DFT (PBEsol) predicts that AlB2-type YB2 (P6/mmm) has an ab-plane electron-phonon resistivity at 300 K of 11.96 μΩ-cm, a phonon resistivity ρ_ph parallel to c at T = 300 K of 14.44 μΩ-cm, a λ of 0.375 and an electron mean free path at 300 K of 10.18 nm. In the lab, it shows a resistivity of 39 μΩ cm (AlB2 type, single crystal, in the basal plane) and a resistivity of 39 μΩ cm (298 K).

DFT (PBEsol) predicts that Y6O (P-31m) (in the Sc6O lattice) has an ab-plane electron-phonon resistivity at 300 K of 98.30 μΩ-cm, a phonon resistivity ρ_ph parallel to c at T = 300 K of 67.48 μΩ-cm, a λ of 0.841 and an electron mean free path at 300 K of 1.678 nm.

DFT (r2SCAN) gives HfScCu (P4/nmm) an ab-plane electron-phonon resistivity at 300 K of 54.46 μΩ-cm, a phonon resistivity ρ_ph parallel to c at T = 300 K of 92.60 μΩ-cm, a λ of 0.737 and an electron mean free path at 300 K of 2.151 nm.

DFT (r2SCAN) gives Pt5InGa (P4/mmm) (remark: doubtful) an ab-plane electron-phonon resistivity at 300 K of 17.16 μΩ-cm.